Within RPBE on rescaled r²SCAN geometries, Ni$_{2}$Si (dinickel silicide) (Pnma) (remark: not checked against measurements) is found to have a bulk ballistic G/A along [100] (T = 300 K) of 0.659 ×10¹⁵ S/m².
Zr(NEtMe)4 adsorbed on α-cristobalite SiO2(101) with 2.4 OSiMe3 and 2.4 OH per nm² (undissociated, 0.61 molecules/nm²) was studied in r²SCAN+rVV10 (remark: one of several forms of this termination), where its surface distortion energy equals 0.11 eV, its E(adsorbate in adsorbed geometry) − E(relaxed free adsorbate) equals 0.08 eV, its ΔE$_{int}$ of the deformed adsorbate and slab equals -1.09 eV and its nonlocal correlation contribution to the adsorption energy (dispersion) equals -0.82 eV.